PET-OMat-S (machine-learned potential) gives La3GeN2 (space group #139) (remark: without LO-TO splitting) a top zone-centre optical mode of 457 1/cm.

DFT (PBEsol) predicts that Cu2HgPbSe2Te2 (space group C2) (-2% uniaxial strain along [001]) has a volume per atom of 27.4 Å^3/atom.

DFT-LDA gives CClN (space group #44) a harmonic average of the effective mass of holes over crystal directions of 1.292 m_0.

HSE06 hybrid DFT gives LaTeSe2O (space group #129) (under biaxial strain of +2.25% in the (001) plane, other dimensions fixed) a DOS near EF (about ±0.2 eV) of 0.138 states/eV per atom.

HSE06 hybrid DFT gives ordered InAs0.5P0.5 (space group #123) (remark: doubtful: it includes the strain energy of another functional's geometry) an energy difference ΔE with respect to the P4/nmm ordered configuration of 6.922 meV/atom.

mBEEF gives ordered Nb3Al0.5Ga0.5 (space group #200) a DOS near EF (about ±0.2 eV) of 1.284 states/eV per atom.

HSE06+BSE gives LiH3NCl (space group #4) a binding energy of the lowest zero-momentum exciton of 1.194 eV, a spectral position of the lowest-energy bright exciton of 5.388 eV and an index of refraction at 589 nm (excitons included) of 1.712.

optPBE-vdW gives W2Ni2Si3Ge (space group #99) a DOS near EF (about ±0.2 eV) of 0.786 states/eV per atom.

LAK predicts that orthorhombic PbCsBr3 (space group #62) (uniaxial [001] strain of +1%) has a computed direct gap Eg,dir of 3.562 eV.

LAK gives W2Co3Cu (space group R-3m) (on the lattice of Nb2Co3Cu) a magnetic moment of 1.20 Bohr magnetons per atom.

DFT (PBEsol) predicts that AlPtWRu (space group #216) has a volume per atom of 14.6 Å^3/atom.

SevenNet-0+D3(BJ) (machine-learned potential) gives PbGaAlBr6 (space group #146) (uniaxial [11-20] strain of -0.5%) an E_strain of 0.022 meV/atom and a σ (uniaxial, tension positive) of -0.037 GPa.